According to r2SCAN+SOC, a neutral S self-interstitial in SrLaAgS<sub>2</sub>Te (space group Cmcm) (36-atom cell, from the pure elements) (remark: doubtful: it includes the strain energy of another functional's geometry) has a defect formation energy of 0.35 eV. At the r2SCAN+rVV10 level, substitutional Li on the Si site in A15 Mo<sub>3</sub>Si (space group Pm-3n) (1 in 8) (remark: doubtful) shows a substitution energy E<sub>sub</sub> of 2.16 eV. At the DFT (PBEsol) level, Y<sub>6</sub>Sn<sub>3</sub>N<sub>2</sub> (space group I4/mmm) shows a formation energy of -1.16 eV per atom. At the HSE06 hybrid DFT level, the (10-10) surface of IrGa2 (space group P-62m) (12.3 Å film) shows a calculated E<sub>gap</sub> of 0.00 eV. At the HSE12s level, a (110) film of NbPd2 (about 9 Å thick, with Ti for the outermost Nb) shows a calculated E<sub>gap</sub> of 0.00 eV. According to HSE06 hybrid DFT, substitutional P on the Te site (next to 2 V and 1 Zr) in a sheet of ZrV<sub>2</sub>Te<sub>6</sub> (1 in 18) has a DOS within ~0.4 eV of E<sub>F</sub> of 0.232 states/eV per atom and a maximum site-projected spin moment of 1.869 μ_B. At the r2SCAN+D3(BJ)-ATM level, the (100) surface of ScRhPtIn (space group I-4m2) (8.5 Å film) shows a DOS within ~0.2 eV of E<sub>F</sub> of 0.402 states/eV per atom. According to r2SCAN meta-GGA, Sb substituting for Si in Y5Si3 (space group P63/mcm) (1 in 12) has a DOS within ~0.4 eV of E<sub>F</sub> of 0.576 states/eV per atom. At the DFT (PBEsol) level, Hf<sub>2</sub>Fe<sub>3</sub>Pt (space group P6<sub>3</sub>/mmc) (remark: doubtful) shows a unit-cell edge length a of 4.873 Å and a c lattice constant of 8.329 Å. According to PET-OMat-S (machine-learned potential), Fe5Pt2PdNi2 (space group P4/mmm) has a second-order elastic constant C<sub>44</sub> of 117.3 GPa, a Poisson's ratio (Voigt–Reuss–Hill average) of 0.278, a polycrystalline longitudinal sound velocity of 5.103 km/s, a S-wave velocity of the polycrystalline material of 2.831 km/s and an elastic Debye temperature θ<sub>D</sub> of 402.4 K. According to r2SCAN meta-GGA, BeZnCd<sub>2</sub>SeTe<sub>3</sub> (space group Cm) has a conduction-band effective mass of 0.15 m_e. According to HSEsol+SOC, TaNbPd (space group P4/nmm) has a DOS within ~0.2 eV of E<sub>F</sub> of 0.610 states/eV per atom. According to DFT (PBEsol), Ta<sub>10</sub>Ga<sub>6</sub>N (space group P-31m) (remark: doubtful: the average over energy may be far from the value at the Fermi level itself, and can even change the other way) has a DOS within ~0.4 eV of E<sub>F</sub> of 0.402 states/eV per atom. At the r2SCAN+SOC level, substitutional Hf on the Nb site (site 1 of 2) in TiNb<sub>3</sub>Mo<sub>4</sub> (space group Pmmm) (8.33% Hf) shows a DOS within ~0.4 eV of E<sub>F</sub> of 0.985 states/eV per atom. According to HISS, the (11-20) surface of SrFeO6I (space group P312) (10.4 Å film) (remark: not the ground state) has a calculated E<sub>gap</sub> of 2.75 eV. According to HSE06 hybrid DFT, F substituting for O (6-fold site) in Li3BiO4 (space group P2/c) (12.5% F) has a calculated largest eigenvalue gap in the neighborhood of the Fermi level of 1.685 eV, a calculated HOMO-LUMO gap of 0.721 eV, a cell spin magnetic moment of 0.996 μ_B and a maximum site-projected spin moment of 0.239 μ_B.